Computed values

rev-vdW-DF2//r2SCAN+rVV10 run on LaF3(0001), reaction La* + 3 F* + 2 N2H4(g) → La vacancy + LaF3(N2H4)2(g) at a top La atom (originally bonded to 9 F), 1.33 nm² cell (remark: not checked against measurements) finished: overall reaction energy per atom removed = 3.38 eV
rev-vdW-DF2//r2SCAN+rVV10 run on periodic bulk crystal of ZnF₂ in P42/mnm, etch reaction ZnF2(s) + 2 Hacac(g) → Zn(acac)2(g) + 2 HF(g) (remark: only r2SCAN+rVV10 has a lab check's verdict) finished: overall reaction energy per atom removed = 1.38 eV